Calculated properties

We ran r2SCAN on monoclinic ZrO₂ and found that its depth of the self-trapped hole's level is 1.26 eV and its hole self-trapping energy is 0.384 eV.
We ran r2SCAN on the (311) surface of Pd3Se4 (Fd-3m) and found that its surface energy is 0.63 J/m2.
When AgIn₃As₂Se₂ (P4̄m2) is calculated with r2SCAN+rVV10, the density is 5.66 g/cm³, the energy above competing phases is 11 meV/atom, the cohesive energy is 3.25 eV/atom and the states at Fermi level is 0.00 per eV per atom.
When ilmenite-type NiMnO3 (R-3) is calculated with r2SCAN, the net moment is 0.20 μB/atom. In the lab, it shows a saturation moment per atom of 0.088 μB (298 K, room temperature, not ground state).